First-principles data

Formula, Symmetry, Method, Formation energy from the elements [eV atom⁻¹]
Cu3AsSSe3, Cm, DFT (PBEsol), -0.16
La2Ir4GaSn3, P-4m2, r2SCAN meta-GGA, -0.69